Simulation summary

* V2Ni4Pt3 (P-1): r2SCAN N(E_F) with SOC 1.00 per eV per atom, cohesive energy per atom with spin-orbit coupling (SOC) 5.08 eV per atom
* NiCu5Al2 (P4/mmm): r2SCAN distance between the nearest copper and aluminum atoms 2.51 angstrom, shortest Cu–Cu bond length 2.51 angstrom, distance between the nearest nickel and aluminum atoms 2.51 angstrom
* Y2Cu2Ga (C2/c): r2SCAN σ_abs/V for a small spherical nanoparticle in water at λ = 400–700 nm 26 μm²/μm³, σ_abs/V for a small spherical nanoparticle in water at λ = 700–1350 nm 4.4 μm²/μm³
* Co2 Pt3 Ti4 (P-3m1): r2SCAN resistivity × MFP, worst axis 36.3 ×10⁻¹⁶ Ω m², spin polarization P of the electric current 34 %